Computed values

formula  space group  system  functional  ε∞ (AMSET input)
Be5Te3Se2  C2  temperature: 600, bands: hse06, carriers: holes, doping: 19  perturbation theory (r²SCAN)  6.5
AlCdSbSe  #24  temperature: 600, bands: hse06, carriers: holes, doping: 19  perturbation theory (r²SCAN)  8.4
Ga2Cu2TeSe3  #5  -  perturbation theory (r²SCAN)  10.1
WCu2O4  #2  -  perturbation theory (r²SCAN)  6.5